{"compound": "an O vacancy near the interface of amorphous SiO2 on amorphous InGaZnO4 (model 2)", "system": "1.8 Å into the amorphous SiO2 from interface 2", "method": "TASK", "remark": "one site in one model; a metastable level in HSE06; the same calculation in HSE06 missed its lab check", "transition level above valence band of amorphous InGaZnO4 (+2/+1) [eV]": 2.43, "transition level above valence band of amorphous InGaZnO4 (+1/0) [eV]": 1.25}
{"compound": "oxygen vacancy (V_O) close to the interface between amorphous Al2O3 and amorphous InGaZnO4", "system": "d_int = 5.1 Å (in a-Al2O3, from interface #2)", "method": "r²SCAN", "remark": "one site in one model; one charge is only metastable; the same calculation in HSE06 missed its lab check", "transition level above valence band of amorphous InGaZnO4 (+1/0) [eV]": 2.29}